{"formula": "Sc2ZrIn", "sg": "Pmm2", "xc": "OFR2", "cell volume per atom [Å³ per atom]": 22.7}
{"formula": "cubic TiS2", "case": "-1.5% biaxial strain parallel to (110)", "xc": "DFT (r2SCAN)", "ΔE vs. the undeformed cell [meV per atom]": 3.259, "average in-plane stress (σxx + σyy)/2 (tensile > 0) [GPa]": -1.825}
{"formula": "triclinic Zn2SiGePAs3", "sg": "P1, triclinic", "xc": "DFT (r2SCAN)", "average nearest-neighbor distance around Ge (CN = 4) [Å]": 2.413}
{"formula": "TiCoAl2", "sg": "P4/mmm", "xc": "TM", "DOS within ~0.2 eV of EF [states/eV per atom]": 0.734, "average Fermi velocity [10⁵ m/s]": 3.137}
{"formula": "tetragonal Y4RuAg3", "sg": "P4/mmm, tetragonal", "xc": "DFT-PBEsol", "bulk modulus K [GPa]": 85}
{"formula": "tetragonal Mg2SeTe", "sg": "P4/mmm, tetragonal", "xc": "hybrid DFT (HSE06)", "calculated E_gap [eV]": 1.41}
{"formula": "trigonal GaAl5N3As3", "sg": "P3m1, trigonal", "xc": "DFT (r2SCAN)", "E_form [eV/atom]": -0.58}
{"formula": "monoclinic Li3TaSe3S", "sg": "Cm, monoclinic", "xc": "HSEsol", "calculated minimum direct band gap [eV]": 3.301, "hole eff. mass (directional harmonic avg.) [mₑ]": 1.225}
{"formula": "rock-salt SrO", "sg": "Fm-3m", "case": "+2.25% uniaxial strain along [001], other dimensions held", "xc": "rigid-ion Morse (force field)", "ΔE vs. the undeformed cell [meV per atom]": 4.161, "uniaxial stress σ (positive in tension) [GPa]": 3.304}
{"formula": "trigonal SrCaS2O8", "sg": "P-3m1, trigonal", "xc": "DFT-PBEsol", "lowest optical phonon frequency at Γ (imaginary shown as negative) [1/cm]": -59.78, "direction-averaged optical dielectric constant": 2.551, "directionally averaged long-wavelength refractive index": 1.597, "birefringence n∥ − n⊥ relative to the optic axis": -0.021}
{"formula": "tetragonal CrFe2Pd2", "sg": "I4/mmm, tetragonal", "case": "at a pressure of 4.5 GPa", "xc": "DFT (LDA)", "remark": "doubtful: the result may owe much to the strain of another method's geometry", "total magnetic moment per atom [Bohr magnetons per atom]": 0.71}
{"formula": "PtNi3", "sg": "R-3m", "case": "+4.5% shear strain between [1-100] and [0001]", "xc": "DFT (LDA)", "DOS within ~0.2 eV of EF [states/eV per atom]": 1.739, "average Fermi velocity [10⁵ m/s]": 2.506, "spin polarisation in the vicinity of the Fermi level [%]": -74.75, "maximum site-projected spin moment [μB]": 0.677}
{"formula": "orthorhombic Sn2Si2CGe3", "sg": "Pmm2, orthorhombic", "xc": "HISS", "remark": "without LO-TO splitting", "ω_max(Γ) [1/cm]": 545}
{"formula": "Sr2OPo", "sg": "P4/nmm", "case": "+3% shear strain between [001] and [110]", "xc": "DFT (r2SCAN)", "average distance from each atom to its closest neighbor [Å]": 2.669, "shortest Po–neighbor distance in the first coordination shell [Å]": 3.420, "longest Po–neighbour distance in the first coordination sphere [Å]": 4.105}
{"formula": "monoclinic OsRuFe2P8", "sg": "C2/m, monoclinic", "case": "+2% uniaxial strain parallel to [001]", "xc": "SevenNet-0+D3(BJ) (machine-learned potential)", "lowest optical phonon frequency at Γ (imaginary shown as negative) [1/cm]": -156.3}
{"formula": "cubic MnFe3", "sg": "Pm-3m, cubic", "xc": "PET-OMat-S (machine-learned potential)", "polycrystalline longitudinal elastic wave velocity vl [km s⁻¹]": 4.131, "transverse acoustic velocity vT in polycrystalline form [km s⁻¹]": 2.871, "θD from the mean sound velocity [K]": 417.0}
{"formula": "tetragonal MgAl2GeN4", "sg": "I-42m, tetragonal", "xc": "AM05", "electron effective mass [mₑ]": 0.31}
{"formula": "Ag2TeO4", "sg": "Fddd", "xc": "BLYP", "remark": "doubtful: so small a gap may close between the k-points", "calculated E_gap [eV]": 0.03}
{"formula": "Li2MgCdN2", "sg": "R3m", "xc": "optB88-vdW", "hole eff. mass (directional harmonic avg.) [mₑ]": 0.311}
{"formula": "tetragonal Hg4SSeTe2", "sg": "I-42m, tetragonal", "case": "+2.4% uniaxial strain parallel to [110]", "xc": "DFT (r2SCAN)", "ΔE vs. the undeformed cell [meV per atom]": 2.179, "uniaxial stress σ (positive in tension) [GPa]": 0.929}
{"formula": "Cs2SrF4", "sg": "I4/mmm", "case": "+0.5% biaxial strain in the (001) plane", "xc": "DFT (r2SCAN)", "ΔE vs. the undeformed cell [meV per atom]": 0.272, "average in-plane stress (σxx + σyy)/2 (tensile > 0) [GPa]": 0.359}
{"formula": "MgCuAl", "sg": "I4mm", "case": "on the lattice of MgZnAl", "xc": "MS-B86bl", "DOS within ~0.2 eV of EF [states/eV per atom]": 0.345}
{"formula": "hexagonal SrCu3Ag2", "sg": "P6/mmm, hexagonal", "xc": "AM05", "cell volume per atom [Å³ per atom]": 17.7}
{"formula": "orthorhombic HfGe", "sg": "Pnma, orthorhombic", "xc": "DFT (r2SCAN)", "E_form [eV/atom]": -0.69}